DFT results

r²SCAN predicts that BaFeP2Rh in I-4m2 has a bulk modulus B of 98 GPa.
MACE-MPA-0 (machine-learned potential) predicts that PdTl2Cl6 in Fm-3m has a bulk modulus B of 15 GPa.
PBEsol predicts that NNbTa in P-3m1 has a bulk modulus B of 270 GPa.
rVV10 gives H3NbSe6Ta2 in Cm a bulk modulus B of 53 GPa.